r2SCAN meta-GGA gives a (100)-oriented Au$_{4}$Cd$_{2}$Ce surface in I4/mmm, #139 (terminated by a half-occupied layer of CeCd$_{2}$ over 2 Au) a Δz of surface Ce (positive away from the slab center) of -0.45 angstrom and a Δz of surface Cd (positive away from the slab center) of -0.32 angstrom.